First-principles data

- zinc-blende AlN, (331) face: r²SCAN (remark: may be polar) surface energy σ 3.3 J/m^2
- AgCuAl2Se4 [I-4], (110) surface: r²SCAN surface energy σ 0.6 J/m^2
- Rb12Au6O [R-3, #148], (31-42) face: r²SCAN+rVV10 (remark: perhaps lowered by a distortion) surface energy σ 0.2 J/m^2
- In4SbSe3 [I4/mmm], (001) surface: r²SCAN+rVV10 surface energy σ 0.4 J/m^2
- Mg2ZnS3 [Cc], (101) surface: r²SCAN+rVV10 surface energy σ 0.7 J/m^2
- Heusler Fe2TiSn [Fm-3m, #225], (221) face: r²SCAN surface energy σ 1.9 J/m^2
- Ni2GeO4 [Fd-3m], (210) surface: r²SCAN+U surface energy σ 1.8 J/m^2
- CaMn3Al9 [C2/m, #12], (110) face: r²SCAN surface energy σ 1.3 J/m^2